Computed values

a-InGaZnO4 at a low density of 5.24 g/cm³, O atom (bonded to 2 In and 2 Zn; to 2 In and 1 Zn without the defect; 2.85 Å from the defect) at an O vacancy holding one H (charge -1; as H on metal; the missing O was bonded to 2 In and 2 Zn; nearest metals In at 1.5 Å, In at 2.1 Å, Zn at 2.5 Å, Zn at 2.6 Å and Ga at 3.9 Å); r2SCAN meta-GGA (remark: such values missed their lab check; a learned potential made the glass; metals trap two of the electrons, and in HSE06 such forms are almost never as stable as charge +1); nuclear quadrupole coupling constant C_Q of ¹⁷O: 2.39 MHz; EFG asymmetry parameter η: 0.39